Computed values

Nb$_{3}$Au (P4/mmm, No. 123) by r2SCAN → nearest neighbours (Nb–Nb) 2.81 Å, nearest neighbours (Nb–Au) 2.89 Å